gaseous ZrCl4(OH2)⁺, doublet, cation of: aquatetrachlorozirconium by ωB97X-D3(BJ) -> zero-point energy 0.815 eV, lowest harmonic wavenumber 40 cm-1, highest harmonic wavenumber 3848 cm-1
gaseous Ru(CO)4(PH3), name: tetracarbonyl(phosphine)ruthenium by ωB97X-D3(BJ) -> zero-point energy 1.682 eV
gaseous PtOCl2⁺, doublet, cation of: dichlorooxoplatinum by ωB97X-D3(BJ) -> zero-point energy 0.146 eV
gaseous AsHBr2⁺, doublet, cation of: dibromoarsine by ωB97X-D3(BJ) -> zero-point energy 0.271 eV